First-principles data

Zn4Pd7NiHf4 (#215); PBEsol; energy of formation: -0.62 eV/atom
ordered YTe0.5S0.5 (#160); PBEsol; energy of formation: -1.82 eV/atom